At the DFT (r2SCAN) level, ScNiRuIn [Pmmm] shows a ⟨V_Bader⟩(Sc) of 10.0 Å^3, a ⟨V_Bader⟩(Ni) of 15.7 Å^3, a ⟨V_Bader⟩(Ru) of 20.1 Å^3 and a ⟨V_Bader⟩(In) of 16.9 Å^3.
According to DFT (r2SCAN), La2PtAu2 intermetallic [C2/m] has a ⟨V_Bader⟩(La) of 22.2 Å^3, a ⟨V_Bader⟩(Pt) of 25.4 Å^3 and a ⟨V_Bader⟩(Au) of 28.4 Å^3.
At the r2SCAN+rVV10 level, Hf3Te4 [P63/m] shows a ⟨V_Bader⟩(Hf) of 15.7 Å^3 and a ⟨V_Bader⟩(Te) of 36.0 Å^3.
According to DFT (r2SCAN), the ruthenium boride Ru7B3 [P6_3mc] has a ⟨V_Bader⟩(Ru) of 13.4 Å^3 and a ⟨V_Bader⟩(B) of 6.6 Å^3.
At the DFT (r2SCAN) level, PtCu2Au3 [C2/m] shows a ⟨V_Bader⟩(Pt) of 17.5 Å^3, a ⟨V_Bader⟩(Cu) of 10.9 Å^3 and a ⟨V_Bader⟩(Au) of 17.4 Å^3.
At the DFT (r2SCAN) level, the manganese iron nickel silicide MnFeNiSi [F-43m] shows a ⟨V_Bader⟩(Mn) of 9.7 Å^3, a ⟨V_Bader⟩(Fe) of 11.2 Å^3, a ⟨V_Bader⟩(Ni) of 11.5 Å^3 and a ⟨V_Bader⟩(Si) of 12.2 Å^3.
According to r2SCAN+rVV10, C3H9ClN4O7 [P-1] has a ⟨V_Bader⟩(C) of 7.0 Å^3, a ⟨V_Bader⟩(H) of 3.7 Å^3, a ⟨V_Bader⟩(O) of 15.6 Å^3, a ⟨V_Bader⟩(N) of 7.8 Å^3 and a ⟨V_Bader⟩(Cl) of 31.3 Å^3.
At the r2SCAN+rVV10 level, the bismuth tin telluride Bi4SnTe7 [P-3m1] shows a ⟨V_Bader⟩(Bi) of 27.4 Å^3, a ⟨V_Bader⟩(Sn) of 25.3 Å^3 and a ⟨V_Bader⟩(Te) of 39.8 Å^3.
At the DFT (r2SCAN) level, the barium zinc aluminum silicide Ba2Zn3Al4Si [P-4m2] shows a ⟨V_Bader⟩(Ba) of 26.0 Å^3, a ⟨V_Bader⟩(Zn) of 23.8 Å^3, a ⟨V_Bader⟩(Al) of 17.1 Å^3 and a ⟨V_Bader⟩(Si) of 29.1 Å^3.
At the DFT (r2SCAN) level, Sc3Ge2 [P4/mbm] shows a ⟨V_Bader⟩(Sc) of 14.2 Å^3 and a ⟨V_Bader⟩(Ge) of 28.8 Å^3.
According to DFT (r2SCAN), the gadolinium platinum silicide GdPt2Si [Pnma] has a ⟨V_Bader⟩(Gd) of 15.8 Å^3, a ⟨V_Bader⟩(Pt) of 21.6 Å^3 and a ⟨V_Bader⟩(Si) of 11.9 Å^3.
According to r2SCAN+rVV10, Na2(NH3)8P3H3 [P21/m] has a ⟨V_Bader⟩(Na) of 9.4 Å^3, a ⟨V_Bader⟩(P) of 26.3 Å^3, a ⟨V_Bader⟩(N) of 18.5 Å^3 and a ⟨V_Bader⟩(H) of 4.8 Å^3.